First-principles data

When an O atom (neighbours Ga at 1.81 Å (which has 4 O), Ga at 1.86 Å (4 O), In at 2.08 Å (5 O)) in reduced-density amorphous InGaZnO4 (ρ = 4.75 g cm⁻³) (quenched, defect-free, sample ID 4) is calculated with r2SCAN ΔSCF (remark: not checked against measurements; a learned potential made the glass), the O 1s binding energy relative to the average for oxygen in the defect-free film is 0.51 eV.